Simulation summary

r²SCAN run on ScRhCuZn (I-4m2) finished: ε_2^inter(3 eV) = 15, ε_2^inter(5 eV) = 8.9
r²SCAN shifted to the HSE06 gap run on Al2SiO5 (Pm) finished: direct-transition absorption onset at α = 1 × 10⁴ cm⁻¹ = 7.09 eV, calculated absorption onset energy minus bandgap = 0.92 eV, direct-transition absorption onset at α = 10 × 10⁴ cm⁻¹ = 8.45 eV, optical absorption coefficient for vertical transitions at a wavelength of 589 nm = 0.00 per μm, ideal solar cell efficiency for a 0.5 μm thick absorber with direct absorption only = 0.0 %
r²SCAN run on Sr2Mg12Zn7 (P-6) finished: bare plasma frequency ω_pl = 4.54 eV, Fermi velocity v_F (rms) = 6.44 ×10⁵ m/s, λ × ρ_0 = 16.7 ×10⁻¹⁶ Ω m², ω_p,min = 3.85 eV, ħω_p (max) = 5.66 eV, ρ_0λ along the best axis = 11.5 ×10⁻¹⁶ Ω m²
r²SCAN run on RbLi2F3 (I4/mmm) finished: energy separation between the two highest valence bands = 0.00 eV
r²SCAN run on Fe10AlB3 (Fm-3m) finished: μ_0M_s = 1.81 T, spin polarization at the Fermi level = -30 %
r²SCAN run on Sr2LaPd4Sn3 (P-4m2) finished: C11 = 105 GPa, C12 = 55.7 GPa, C13 = 55.6 GPa, C33 = 97.9 GPa, C44 = 0.0 GPa, C66 = 29.5 GPa
r²SCAN run on InNbF6 (R-3m) finished: average Bader volume per In atom = 31.5 Å3, average Bader volume per Nb atom = 8.4 Å3, average Bader volume per F atom = 16.3 Å3
r²SCAN+rVV10 run on Rb3YU2Te6 (C2/m) finished: effective density of states for holes at room temperature = 6.7e+20 cm⁻³, separation of the two highest valence bands in the VBM spin channel = 0.00 eV, energy spacing ΔE between the α- and β-spin valence-band tops = 1.43 eV
r²SCAN run on TiIrZn (P-3m1) finished: (ρλ)_max (worst transport axis) = 54.4 ×10⁻¹⁶ Ω m²
r²SCAN run on Pd2Se3 (C2/m) finished: cell volume per atom = 21.0 Å³/atom
r²SCAN run on ZrPdIn5 (P4/mmm) finished: density of states at the Fermi level = 0.37 per eV per atom
r²SCAN+U run on CsCe2Cl6 (P-31m) finished: separation of the two highest valence bands in the VBM spin channel = 0.97 eV